First-principles data

| formula | space group | case | method | result | measured |
|---|---|---|---|---|---|
| NaCl-type scandium phosphide | - | (001) surface plane, 10.5 Å film | rSCAN | work function 4.48 eV | - |
| NbTi2Hf2N5 | Cm | neutral vacancy on the Ti sublattice (site 2 of 2), 30-atom cell | PBEsol | D(E) averaged from about 0.4 eV below to about 0.4 eV above E_F 0.328 states/eV per atom | - |
| GaAlPSb | R3m | (11-20) surface, 6.2 Å film | PBEsol | work function 5.03 eV | - |
| Ni | Fm-3m | (110) surface, 4.9 Å film | PBEsol | work function 4.57 eV | work function 5.04 eV (fcc, single crystal, (110) face, photoemission) |